Crystal, Symmetry, System, Functional, Atomic volume [A^3/atom]
RhIn2, Fm-3m, -, AM05, 20.7
orthorhombic Hf4Ti2SiGe3, "Amm2, No. 38", -2.4% uniaxial strain along [100], SOGGA, 17.1